Simulation summary

With r2SCAN meta-GGA, we obtain for Ni$_2$V$_4$O$_9$ in Cc a max. atomic moment of 1.55 Bohr magnetons, a saturation magnetisation μ_0M_s of 0.16 T and an energy by which FM order is favored over the best competing order of -42 meV per magnetic atom.